First-principles data

When LaZrCo2Ge2 in P-3m1 is calculated with PBEsol, the V/N is 17.8 Å³ per atom.

We ran PBEsol on CoNi3In2 in Cm and found that its density of states within about 0.4 eV of the Fermi energy is 1.089 states/eV per atom, its spin polarization near the Fermi level is -36.77 % and its maximum local spin moment is 1.212 μB.